DFT results

Compound, System, Theory, Remark, Surface energy σ (chemical potentials midway between the pure elements' limits) [J/m2]
Al3Sc, "(332) surface, L12 structure, unreconstructed, vicinal to (111), second lowest-energy edge termination in PBEsol at midway chemical potentials, whose least coordinated atom is Sc with 7 neighbours, with 0.33 more Sc atoms per period than the crystal and its terraces would have", DFT (PBEsol), not checked against measurements, 1.5